formula; system; theory; remark; ΔE_B(Hf 4f7/2) relative to the substrate line [eV]; initial-state contribution to the Hf 4f7/2 core-level shift relative to the substrate peak [eV]; final-state (screening) contribution to the Hf 4f7/2 binding energy shift from the substrate line [eV]
hydroxylated m-HfO2(-111) with terminal and bridging OH coverages of 2.3 and 2.3 nm⁻²; "surface Hf atom (bonded to 6 O, and to N of the adsorbate; 1.6 Å below the adsorbate-free surface's top heavy atom) beside the adsorbed product of the step O-Ta(NMe2)4* + H2O → O-Ta(NMe2)3(OH)* + HNMe2 (earlier: Ta(NMe2)5 binds at O-H and loses NMe2 as HNMe2), θ = 0.76 nm⁻²"; r2SCAN ΔSCF on r2SCAN+rVV10 geometries; "its lab check passed, but had no case like this; the product may have lower forms; less sure for a transition metal in a compound"; -0.10; -0.07; -0.03